Simulation summary

a-SiO2 (4.1 OH/nm²), methoxo(methyl)bis(methylcyclopentadienyl)hafnium adsorbed on a full inhibitor layer of trimethoxy(propyl)silane (bound by Si(nPr)(OMe)3 + H* → SiC5H13O2* + CH4O; 2.8 per nm²), lateral cell area: 1.45 nm² / transition-state theory on optB88-vdW//r2SCAN+rVV10 (remark: not checked against measurements; one patch of a glass that a learned potential made; the slab has a lower form; with estimated vibrations) / log10[k_des,mol (s⁻¹)] at 150 °C 8.2 / log10[k_des,mol (s⁻¹)] at 250 °C 10.3 / log10[k_des,mol (s⁻¹)] at 350 °C 11.6